Calculations on CdTiTeO₆ (P312) with HSE06 yield a calculated minimum direct band gap of 4.18 eV. With HSE06, we obtain for the thallium tantalum tungsten oxide TlTaWO₆ (Ima2) a calculated bandgap energy of 4.76 eV. Calculations on the lithium magnesium gallium hydride LiMgGaH₆ (C2) with PBEsol yield a cell volume per atom of 10.1 Å3/atom. Calculations on ZrPdZn (Pnma) with r2SCAN yield a calculated density of 8.39 g/cm3, a formation energy ΔEcp relative to the most competing phases of 27 meV atom⁻¹, a cohesive energy (E_coh) of 4.31 eV atom⁻¹ and a DOS at the Fermi level of 0.61 per eV per atom. With r²SCAN+rVV10, we obtain for the cesium gold lead germanide Cs₃AuPb₂Ge₂ (Pmmn) a cell volume per atom of 38.8 Å3/atom. With r2SCAN, we obtain for the sodium silver fluoride NaAg₂F₆ (C2/c) a calculated minimum direct band gap of 0.55 eV. Calculations on CsLuO2 (R-3m) with G₀W₀@r²SCAN (with r²SCAN's spin-orbit coupling added) yield a calculated offset of the smallest direct gap above the band gap in G0W0 with SOC of 0.34 eV. With r²SCAN+U+rVV10, we obtain for the manganese bromide Mn₃Br₈ (C2/m) a maximum magnetic moment on an individual atom of 4.46 Bohr magnetons, a saturation magnetization of 0.50 T, an absolute value of the spin polarization at EF of 100 % and an energy of the lowest non-ferromagnetic order relative to the ferromagnetic state of 8 meV per magnetic atom. With r2SCAN, we obtain for the niobium vanadium nitride NbVN₂ (P6̄m2) an E_f of -1.27 eV atom⁻¹. Calculations on ZnGaAsTe (Cc) with r²SCAN+rVV10 yield a cell volume per atom of 25.3 Å3/atom. With PBEsol, we obtain for cubic perovskite SrTaO₃ an E_f of -2.96 eV atom⁻¹. With r2SCAN, we obtain for the barium cerium oxide BaCeO₃ (Pm3̄m) a magnetic moment per atom of 0.00 Bohr magnetons per atom.